Computed values

CsAgAu2Se2 in C2/m by HISS -> computed smallest valence-to-conduction band gap at the same k-point 2.903 eV
ordered In0.4Al0.6As0.6P0.4 in R3m by optB88-vdW -> average electron effective mass 0.10 m_e
W2TiMoSe8 in Pmm2, under +1.5% shear between [010] and [100] by rVV10 -> average DOS within approximately ±0.4 eV of the Fermi level 0.376 states/eV per atom, strain energy 0.167 meV per atom, σ_shear 0.164 GPa
KLa2NbO6 in C2/m, +2% biaxial strain in the (001) plane, other dimensions held by r2SCAN -> computed smallest valence-to-conduction band gap at the same k-point 4.229 eV
CsK2Au3Br6 in C2/m by r2SCAN -> average ε∞ 2.396, mean long-wavelength refractive index 1.548
LaAuInGa2 in Imm2 by PBEsol -> min. optical phonon freq. at Γ (imag. as negative) 47.09 cm⁻¹, e-ph coupling constant 0.332, electron mean free path λ (300 K) 10.12 nm
B3N2P in Imm2 by AM05 -> Hill-averaged shear modulus GH 252.7 GPa, VRH Young's modulus 578.8 GPa, Poisson's ratio νH in the Hill approximation 0.145, empirically estimated Vickers hardness 38.16 GPa, longitudinal wave velocity of the polycrystalline aggregate 13.55 km/s
rock-salt GaN, uniaxial strain ε = +2% along [001] by rSCAN -> strain energy 3.488 meV per atom, longitudinal stress in uniaxial tension (+) or compression (−) 5.888 GPa